{"compound": "4H-SiC covered by a-Ti₀.₈Ta₀.₂O₂.₁", "method": "dielectric-dependent PBE0", "remark": "a learned potential made the glass", "theoretical insulator band gap [eV]": 4.865}